Simulation summary

Calculations on niobium molybdenum sulfide (NbMo$_3$S$_8$) (#187) with GFN1-xTB (tight binding) (remark: doubtful: it relaxed to a cell whose proportions differ from the given one's by over 8%) yield a mean atomic volume of 17.4 Å³/atom. Calculations on MnRh2Lu (Fm-3m) with PET-OMat-S (machine-learned potential) (remark: without LO-TO splitting) yield a maximum zone-center phonon frequency (no LO-TO splitting) of 179 cm-1.